Simulation summary

compound, space group, system, functional, remark, result
non-crystalline Al2O3 carrying 7.2 OH per nm² of surface, -, "C atom (bonded to 3 H and N; C-N 1.46 Å) of intact adsorbed Mo(NMe2)4, 0.90 nm⁻² coverage", HSE06 ΔSCF on r2SCAN+rVV10 geometries, "not checked against measurements; one small patch, and a learned potential made the glass; the surface is metastable, as it has a lower form; at best metastable, as a reacted form is lower", core-level C 1s binding-energy shift (relative to C bonded to 3 H and N in gaseous Mo(NMe2)4) -0.48 eV
aqueous cleavage of the Si-N bond of SiF3-N(SiH3)2 (a cluster model of silicon nitride) by water (helped by NH4⁺), -, "3 additional explicit H₂O, etchant at 1 mol L⁻¹, associative reaction path", ωB97M-V/SMD//B3LYP-D4, this method missed its lab check, "ΔE_elec of the reactant complex vs. separated reactants -31.4 kJ mol⁻¹; ΔE‡_el (separated reactants → TS1, Si-O bond formation) -28.3 kJ mol⁻¹; relative electronic energy of the first intermediate (adduct, separated reactants = 0) -54.9 kJ mol⁻¹; ΔE_elec of the H-transfer transition state TS2 vs. separated reactants -44.7 kJ mol⁻¹; E_elec rel. to isolated reactants (2nd intermediate, adduct) -58.5 kJ mol⁻¹; E_elec(TS3, H transfer) − ΣE_elec(isolated reactants) -31.4 kJ mol⁻¹"
gas-phase dissociation IrMeCl3⁺ → IrMeCl2⁺ + Cl, -, -, ωB97M-V//ωB97X-D3(BJ), not checked against measurements; a ground state's spin is unsure, D(0 K) 2.75 eV
perovskite CaTiO3:Sn (7 Sn_Ti per 8 f.u.), -, "single SQS, zero stress, space group P-1", DD-PBE0 on r2SCAN+rVV10 geometries, not checked against measurements, computed band-gap energy 5.11 eV
one F atom replacing one O atom in amorphous In-Ga-Zn oxide (In:Ga:Zn atomic ratio 2:1:1), -, "oxygen position formerly bound to gallium (1.79 Å), zinc (1.93 Å) and indium (2.08 Å)", DD-PBE0, a learned potential made the glass; not checked against measurements; one site in one model, "ΔE_rxn of O vacancy filling (½F2 reference, charge 0 → +1, E_F = E_C, negative when favored) -4.31 eV; ΔE_rxn of O vacancy filling (½F2 reference, charge +2 → +1, E_F = E_C, negative when favored) -5.34 eV"
gas-phase ion-pair formation e⁻ + GeMe(CF3) → Ge(CF3)⁺ (rearranged) + CH3⁻ + e⁻, -, -, r2SCAN-D4//ωB97X-D3(BJ), not checked against measurements, thermochemical threshold at 0 K 10.13 eV
bare W(110), -, "reaction SiH(NMe2)3 → Si(NMe2)3* + H* (SiH(NMe2)3 = tris(dimethylamino)silane) at a full inhibitor layer of aniline (bound by aniline → C6H6N* + ½ H2; 2.0 per nm²), less one molecule per cell,, 1.48 nm² cell", r2SCAN+rVV10, not checked against measurements, ΔE_rxn (separated reactants → adsorbed products) -2.90 eV
Ru3 cluster on Cu(100), -, unreacted adsorbed state, PBEsol, "the same calculation in r2SCAN+rVV10 missed its lab check; the heaped form may be barely stable, or a saddle", energy of the heaped or upright form less the flat-lying form 1.37 eV
clean Si(001)-2×1, -, "reaction PH3(g) → PH2* + H* (dissociative adsorption; PH2 goes to the Si atom and H to the As atom) at the two atoms of one dimer (bare Si and bare As), 2.36 nm² cell", HSE06-D3(BJ)//r2SCAN+rVV10, r2SCAN+rVV10 missed its lab check on barriers; a higher saddle may lie on the way; its electronic state is in doubt, transition-state energy relative to the separated reactants 0.01 eV; reverse barrier 1.18 eV
"bare NiSi(010), in the setting Pnma, whose b is the shortest axis", -, "surface Ni atom (bonded to 4 Si, and to C of the adsorbate; 0.1 Å below the adsorbate-free surface's top heavy atom) beside intact adsorbed CF, coverage 0.89 per nm²", PBEsol ΔSCF on r2SCAN+rVV10 geometries, "its lab check passed, but had no case like this; the thin slab distorts; the surface is metastable, as it has a lower form; its calibration, in a metal, may not carry over; a bond of the surface opens", BE(Ni 2p3/2) relative to the Fermi edge with single-line experimental calibration 853.01 eV
O vacancy near the amorphous SiO2/amorphous InGaZnO4 interface, -, "5.9 Å into the amorphous SiO2 from interface 2, total charge 0, reaction: Si-Si + a free H atom → Si• + H-Si, or a bridge of H", RPBE, one path at one site in one model; the start is hardly a minimum; not checked against measurements, energy of the initial state relative to the neutral site alone and a free H atom 0.14 eV
one Al atom on free-standing single-layer 1H-MoS2 with a lone substitutional Re on one Mo position, -, -, rev-vdW-DF2 on r2SCAN+rVV10 geometries, not checked against measurements, activation energy for penetration of the sheet from the site where it lands 2.95 eV
"In/1H-MoTe2 free-standing monolayer with one Te2 double vacancy, both Te atoms of a column removed (one In atom)", -, -, r2SCAN+rVV10, this method missed its lab check; the top is a crossing of two electronic states, "transition-state energy relative to the isolated atom, for passage through the sheet -1.40 eV; energy relative to bulk In at the transition state for passing through 1.25 eV; transition-state energy for passing through the sheet, relative to an adatom on the pristine sheet -0.13 eV"
thermal atomic layer deposition of Mo3Si from MoCl4 followed by SiH4 on the Si-terminated Mo3Si(110) surface, -, "doses: 10 Pa for 2 s then 100 Pa for 10 s, with 5 s purges", a mean-field microkinetic model on RPBE//rev-vdW-DF2 (worse than guessing on published processes), "this model missed its lab check; some by-products' volatility is assumed; no growth of Mo3Si; that may be false, as this functional puts deposition too far uphill", net number of Mo atoms deposited per unit area per cycle at 100 °C 0.056 atoms/nm²; net number of Si atoms deposited per unit area per cycle at 100 °C 0.11 atoms/nm²
monoclinic HfO2, P2_1/c, "point defect Hf_i, μ_tot(q = +4) = 0 μB, μ_tot(q = +3) = 1 μB", HISS, an unsure charge correction, configuration coordinate displacement ΔQ for the +4/+3 transition 1.91 amu^½ Å; peak atomic displacement for the +4/+3 charge-state pair 0.09 Å
elementary step Mo(CH3C(CH2)(CH3)N)_ad → Mo_ad + CH3C(CH2)(CH3)N_ad on silicon-terminated Mo5Si3(110), -, -, r2SCAN+rVV10//rev-vdW-DF2, this method puts whole depositions too far uphill, "energy change of the surface reaction, each species adsorbed on its own 0.36 eV"
S substituting for Sc at the Σ11 (113)[1-10] symmetric tilt grain boundary in L12 Al3Sc, -, "substituting on the most open Sc site, one solute atom per 1.11 nm²", r²SCAN, not checked against measurements; the solute relaxes over 1 Å off that site, impurity segregation energy with respect to a substitutional lattice site in bulk Al3Sc (negative if bound) -1.02 eV
gas-phase reaction HfCl3(OEt) → HfCl3(OH) + C2H4, -, -, ωB97M(2)//PBE0-D3(BJ), not checked against measurements, reaction enthalpy at 298 K 75.4 kJ mol⁻¹
clean (001) face of TiSi2 in the C54 structure, -, "C atom (bonded to 3 H and N; one of 8 alike) of intact adsorbed Hf(NMe2)4, 0.64 nm⁻² coverage", r2SCAN on r2SCAN+rVV10 geometries, "the thin slab distorts; the surface is metastable, as it has a lower form", "ground-state q_Bader(C) 0.33 e; final-state partial charge on C from Bader analysis, including the charge of the core hole -0.79 e; increase in the adsorbate's Bader electron population with the core hole (an overestimate of the charge transfer) 0.47; CLS_max − CLS_min for C 1s over like atoms (initial state) 0.33 eV"
AlN, -, "point defect C_i, charge +1, spin 1/2, about Cs symmetry, nucleus: N with 4 Al at 1.85 to 1.91 Å, 3.68 Å from the atom with the most spin, mean of 2 alike", r2SCAN on HSE06 geometries, -, C_Q(¹⁴N) -0.39 MHz; Voronoi atomic spin population ρ 0.014 electrons
the gas-phase reaction Hf(CH3)2Cp2 + Si(OH)2(OSiH3)2 → Hf(OSi(OH)(OSiH3)2)(CH3)2Cp + CpH, -, second reactant: a molecular model of a geminal silanol; surface modeled: silica, transition-state theory with Eckart tunneling on ωB97M-V//ωB97X-D3(BJ), "not checked against measurements; part of the path wasn't followed, so the barrier may be higher", log₁₀ of the second-order rate constant (cm³ molecule⁻¹ s⁻¹) in the infinite-pressure limit at 100 °C -24.9; log₁₀ of the second-order rate constant (cm³ molecule⁻¹ s⁻¹) in the infinite-pressure limit at 200 °C -23.4; log₁₀ of the second-order rate constant (cm³ molecule⁻¹ s⁻¹) in the infinite-pressure limit at 300 °C -22.4; log₁₀ of the second-order rate constant (cm³ molecule⁻¹ s⁻¹) in the infinite-pressure limit at 400 °C -21.6
gas-phase reaction YCp2H → YCp2 + H, -, -, a collision-limit estimate on ωB97M(2)//PBE0-D3(BJ), not checked against measurements, log10 of an upper bound on the high-pressure rate constant in s⁻¹ at 200 °C -17.7; log10 of an upper bound on the high-pressure rate constant in s⁻¹ at 300 °C -11.8; log10 of an upper bound on the high-pressure rate constant in s⁻¹ at 400 °C -7.6
"polar orthorhombic (Pca21) HfO2 with Y on 6.25% of the cation sites, Si on 3.12% of the cation sites and compensating vacancies on 1.56% of the O sites", -, "stress-free, one quasi-random Hf29Y2SiO63 cell, lowest unconstrained path found for polarization reversal in 32 formula units", HSE06 on r2SCAN+rVV10 geometries, the saddle is unconfirmed, computed band-gap energy (at the transition state) 6.03 eV
a-InGaZnO (In:Ga:Zn = 1:2:1), -, "O atom (bonded to 1 In and 2 Ga; 3.41 Å from the defect) at interstitial H (charge +1; as a hydroxyl; nearest metals Ga at 2.4 Å, In at 2.6 Å, In at 2.7 Å, In at 2.9 Å and In at 3.0 Å)", r²SCAN, "not checked against measurements; a learned potential made the glass; without the cell's charged background, about 0.2 eV higher per unit of positive charge; with the core hole its sign may differ", "ΔE_B(O 1s, initial state) with respect to the pristine-film O average -0.31 eV; initial-state O 1s core-level shift (CLS) from the same atom's binding energy in the pristine structure 0.08 eV"
the gas-phase dissociative ionization e⁻ + In(O)H → InO⁺ (as loosely held pieces) + H + 2 e⁻, -, -, PBE0-D3(BJ)//ωB97X-D3(BJ), not checked against measurements, thermochemical threshold at 0 K 11.20 eV
amorphous In2O3, -, "O atom (bonded to 4 In; 2.83 Å from the defect) at an O vacancy (charge +2; the missing O was bonded to 4 In; nearest metals In at 2.1 Å, In at 2.2 Å, In at 2.9 Å, In at 3.0 Å and In at 3.9 Å)", r²SCAN, such values missed their lab check; a learned potential made the glass, ¹⁷O quadrupole coupling constant (C_Q) -2.59 MHz; quadrupole asymmetry parameter η 0.32
gas-phase dissociative electron attachment e⁻ + MoCl5(OMe2) → MoCl5⁻ + Me2O, -, -, B2GP-PLYP-D3(BJ)//ωB97X-D3(BJ), not checked against measurements, thermochemical threshold at 0 K -3.26 eV
H-terminated Si(100)-(2×1) (one H per dimer atom), -, "surface Si atom (bonded to 3 Si, and to Si of the adsorbate; level with the adsorbate-free surface's top heavy atom) beside the adsorbed product of the step Si-H* + Si(nPr)Cl3 → Si-Si(nPr)Cl2* + HCl, 0.85 nm⁻² coverage", r2SCAN+rVV10, the product may have lower forms, minimum Si–Si bond length 2.36 Å; largest bonded Si–Si distance 2.41 Å; length of the Si–Si bond to the adsorbate 2.34 Å
gas-phase protolysis Pt(CH3)3Cp + HCl → Pt(CH3)2CpCl + CH4, -, -, PBE0-D3(BJ)//ωB97X-D3(BJ), the same calculation in ωB97M-V missed its lab check on activation energies, "ΔH_TS (298 K, singlet, step 2 of 2, vs. separated reactants) 116.4 kJ mol⁻¹"
uncovered (0001) face of cobalt, -, "C atom (bonded to 3 H and C; one of 2 alike) of intact adsorbed iPrOH, 1.19 nm⁻² coverage", r2SCAN ΔSCF on r2SCAN+rVV10 geometries, not checked against measurements, "initial-state part of the C 1s shift (relative to C bonded to 3 H and C in gaseous iPrOH, after adding the adsorbate-free surface's work function) 1.27 eV"
free-standing (100) film of 6 cation layers cut from body-centred tetragonal (P42/mnm) ZnO, -, "bare slab, Miller indices for a 5.5 × 5.5 × 3.3 Å cell", r2SCAN+rVV10, not checked against measurements, "layer-averaged cation Bader charge (cation layer 1 from the surface, mean of top and bottom) 1.25 e; layer-averaged cation Bader charge (cation layer 2 from the surface, mean of top and bottom) 1.27 e; layer-averaged cation Bader charge (cation layer 3 from the surface, mean of top and bottom) 1.27 e"
reaction Rh(C2H4)2(Cp)* → Rh(cyclo[CCHCHCHCH])(C2H4)2* + H* on Rh(111) precovered with 5.7 NH per nm², -, supercell area of 1.57 nm², harmonic transition-state theory on rev-vdW-DF2, "this method missed its lab check on clean surfaces' barriers; may be too fast, as any rise to the separated fragments isn't counted", log10 of the forward rate constant in s⁻¹ at 200 °C 5.7; log10 of the forward rate constant in s⁻¹ at 300 °C 7.0; log10 of the forward rate constant in s⁻¹ at 400 °C 7.9